Simulation summary

HSE06+BSE run on CsLiBr₂ [Immm] finished: BSE refractive index at 589 nm = 1.853
G0W0+BSE run on MgZnC2N4 [P2/m] finished: BSE refractive index at 589 nm = 1.951